Computed values

crystal, space group, functional, formation energy [eV/atom], experiment
hexagonal YCl3 (yttrium trichloride), #194, r2SCAN+rVV10, -2.6, "YCl3 (C2/m): formation enthalpy -1012.1 kJ/mol (single crystal, 298 K)"